Calculated properties

Within r2SCAN meta-GGA, HfMg₂N₆Ta₃ (space group C2/m) is found to have an absorption cross section per unit volume of a small sphere in water from 400 to 700 nm of 23 μm²/μm³ and an absorption cross section per unit volume of a small sphere in water from 700 to 1350 nm of 6.0 μm²/μm³.

La6Ru2IrAu (space group R3) was studied in r2SCAN meta-GGA, where its absorption cross section per unit volume of a small sphere in water from 400 to 700 nm equals 15 μm²/μm³ and its absorption cross section per unit volume of a small sphere in water from 700 to 1350 nm equals 5.2 μm²/μm³.

MoTa₃W (space group C2/m) was studied in r2SCAN meta-GGA, where its absorption cross section per unit volume of a small sphere in water from 400 to 700 nm equals 12 μm²/μm³ and its absorption cross section per unit volume of a small sphere in water from 700 to 1350 nm equals 5.0 μm²/μm³.

CPdTi₂ (space group P6₃/mmc) was studied in r2SCAN meta-GGA, where its absorption cross section per unit volume of a small sphere in water from 400 to 700 nm equals 12 μm²/μm³ and its absorption cross section per unit volume of a small sphere in water from 700 to 1350 nm equals 6.8 μm²/μm³.

Within r2SCAN meta-GGA, AlLaPd₆ (space group P4/mmm) is found to have an absorption cross section per unit volume of a small sphere in water from 400 to 700 nm of 13 μm²/μm³ and an absorption cross section per unit volume of a small sphere in water from 700 to 1350 nm of 3.8 μm²/μm³.

Within r2SCAN meta-GGA, B₆Nb₄Ti (space group Cmmm) is found to have an absorption cross section per unit volume of a small sphere in water from 400 to 700 nm of 13 μm²/μm³ and an absorption cross section per unit volume of a small sphere in water from 700 to 1350 nm of 4.9 μm²/μm³.

Ga₂PtY₅ (space group I4/mcm) was studied in r2SCAN meta-GGA, where its absorption cross section per unit volume of a small sphere in water from 400 to 700 nm equals 27 μm²/μm³ and its absorption cross section per unit volume of a small sphere in water from 700 to 1350 nm equals 5.2 μm²/μm³.

Within r2SCAN meta-GGA, Ca₂Ge₃Pt (space group Cm) is found to have an absorption cross section per unit volume of a small sphere in water from 400 to 700 nm of 13 μm²/μm³ and an absorption cross section per unit volume of a small sphere in water from 700 to 1350 nm of 4.8 μm²/μm³.

Within r2SCAN meta-GGA, Ge₄Ir₂La₃Pt₂ (space group Immm) is found to have an absorption cross section per unit volume of a small sphere in water from 400 to 700 nm of 14 μm²/μm³ and an absorption cross section per unit volume of a small sphere in water from 700 to 1350 nm of 6.3 μm²/μm³.

AuSc₆Se₅ (space group C2/m) was studied in r2SCAN meta-GGA, where its absorption cross section per unit volume of a small sphere in water from 400 to 700 nm equals 33 μm²/μm³ and its absorption cross section per unit volume of a small sphere in water from 700 to 1350 nm equals 7.2 μm²/μm³.

Within r2SCAN meta-GGA, Y2Rh3Si (space group R-3m) is found to have an absorption cross section per unit volume of a small sphere in water from 400 to 700 nm of 14 μm²/μm³ and an absorption cross section per unit volume of a small sphere in water from 700 to 1350 nm of 3.8 μm²/μm³.

Co₆Ge₆U (space group P6/mmm) was studied in r2SCAN meta-GGA, where its absorption cross section per unit volume of a small sphere in water from 400 to 700 nm equals 12 μm²/μm³ and its absorption cross section per unit volume of a small sphere in water from 700 to 1350 nm equals 5.1 μm²/μm³.

CaNi₂Y (space group R3m) was studied in r²SCAN+rVV10, where its absorption cross section per unit volume of a small sphere in water from 400 to 700 nm equals 23 μm²/μm³ and its absorption cross section per unit volume of a small sphere in water from 700 to 1350 nm equals 7.2 μm²/μm³.

NbO₂ (space group I4₁/amd) was studied in r2SCAN meta-GGA, where its absorption cross section per unit volume of a small sphere in water from 400 to 700 nm equals 43 μm²/μm³ and its absorption cross section per unit volume of a small sphere in water from 700 to 1350 nm equals 3.4 μm²/μm³.

Within r2SCAN meta-GGA, BCu₅Pt₆ (space group Immm) is found to have an absorption cross section per unit volume of a small sphere in water from 400 to 700 nm of 15 μm²/μm³ and an absorption cross section per unit volume of a small sphere in water from 700 to 1350 nm of 4.8 μm²/μm³.

Within r2SCAN meta-GGA, Ba₂MgO₆Ru (space group Fm3̄m) is found to have an absorption cross section per unit volume of a small sphere in water from 400 to 700 nm of 19 μm²/μm³ and an absorption cross section per unit volume of a small sphere in water from 700 to 1350 nm of 1.4 μm²/μm³.

Hf6RhGa2 (space group P-62m) was studied in r2SCAN meta-GGA, where its absorption cross section per unit volume of a small sphere in water from 400 to 700 nm equals 13 μm²/μm³ and its absorption cross section per unit volume of a small sphere in water from 700 to 1350 nm equals 5.8 μm²/μm³.

Within r2SCAN meta-GGA, Ba2Au3In (space group Fmmm) is found to have an absorption cross section per unit volume of a small sphere in water from 400 to 700 nm of 36 μm²/μm³ and an absorption cross section per unit volume of a small sphere in water from 700 to 1350 nm of 8.9 μm²/μm³.

Within r2SCAN meta-GGA, AgPu₂Ru (space group P4/mmm) is found to have an absorption cross section per unit volume of a small sphere in water from 400 to 700 nm of 13 μm²/μm³ and an absorption cross section per unit volume of a small sphere in water from 700 to 1350 nm of 3.8 μm²/μm³.

Ga₂GeRu₃ (space group Cmmm) was studied in r2SCAN meta-GGA, where its absorption cross section per unit volume of a small sphere in water from 400 to 700 nm equals 14 μm²/μm³ and its absorption cross section per unit volume of a small sphere in water from 700 to 1350 nm equals 12 μm²/μm³.

Within r2SCAN meta-GGA, Cr₅Ga (space group Cmmm) is found to have an absorption cross section per unit volume of a small sphere in water from 400 to 700 nm of 9.0 μm²/μm³ and an absorption cross section per unit volume of a small sphere in water from 700 to 1350 nm of 3.2 μm²/μm³.

Within r2SCAN meta-GGA, Sr3Au4Ga4 (space group Immm) is found to have an absorption cross section per unit volume of a small sphere in water from 400 to 700 nm of 29 μm²/μm³ and an absorption cross section per unit volume of a small sphere in water from 700 to 1350 nm of 5.0 μm²/μm³.

Cu2PtSi (space group Immm) was studied in r2SCAN meta-GGA, where its absorption cross section per unit volume of a small sphere in water from 400 to 700 nm equals 18 μm²/μm³ and its absorption cross section per unit volume of a small sphere in water from 700 to 1350 nm equals 5.3 μm²/μm³.

Y3Sc (space group Pmm2) was studied in r2SCAN meta-GGA, where its absorption cross section per unit volume of a small sphere in water from 400 to 700 nm equals 18 μm²/μm³ and its absorption cross section per unit volume of a small sphere in water from 700 to 1350 nm equals 5.9 μm²/μm³.

Within r2SCAN meta-GGA, filled β-Mn-type Mo₃NPd₂ is found to have an absorption cross section per unit volume of a small sphere in water from 400 to 700 nm of 8.3 μm²/μm³ and an absorption cross section per unit volume of a small sphere in water from 700 to 1350 nm of 2.7 μm²/μm³.

AlLa₂MgN (space group P4/mmm) was studied in r2SCAN meta-GGA, where its absorption cross section per unit volume of a small sphere in water from 400 to 700 nm equals 19 μm²/μm³ and its absorption cross section per unit volume of a small sphere in water from 700 to 1350 nm equals 6.3 μm²/μm³.

NiRuZnSn (space group F-43m) was studied in r2SCAN meta-GGA, where its absorption cross section per unit volume of a small sphere in water from 400 to 700 nm equals 20 μm²/μm³ and its absorption cross section per unit volume of a small sphere in water from 700 to 1350 nm equals 6.7 μm²/μm³.

Y2AsS (space group R-3m) was studied in r2SCAN meta-GGA, where its absorption cross section per unit volume of a small sphere in water from 400 to 700 nm equals 8.8 μm²/μm³ and its absorption cross section per unit volume of a small sphere in water from 700 to 1350 nm equals 30 μm²/μm³.

Within r2SCAN meta-GGA, CaGa₂In (space group P4/mmm) is found to have an absorption cross section per unit volume of a small sphere in water from 400 to 700 nm of 8.8 μm²/μm³ and an absorption cross section per unit volume of a small sphere in water from 700 to 1350 nm of 1.8 μm²/μm³.

Within r2SCAN meta-GGA, B₄OsTb (space group Pbam) is found to have an absorption cross section per unit volume of a small sphere in water from 400 to 700 nm of 10 μm²/μm³ and an absorption cross section per unit volume of a small sphere in water from 700 to 1350 nm of 6.8 μm²/μm³.

Within r²SCAN+rVV10, BaScSb (space group I4/mmm) is found to have an absorption cross section per unit volume of a small sphere in water from 400 to 700 nm of 13 μm²/μm³ and an absorption cross section per unit volume of a small sphere in water from 700 to 1350 nm of 7.5 μm²/μm³.

Within r2SCAN meta-GGA, Hf₂Sc₅Zr₄ (space group C2/m) is found to have an absorption cross section per unit volume of a small sphere in water from 400 to 700 nm of 15 μm²/μm³ and an absorption cross section per unit volume of a small sphere in water from 700 to 1350 nm of 5.7 μm²/μm³.